Crystal	Symmetry	Theory	Calculated Eg [eV]
rhombohedral Ca2IN	R-3m	HSE06@PBE	3.50
HgSb	Pbca	r²SCAN+D4	0.00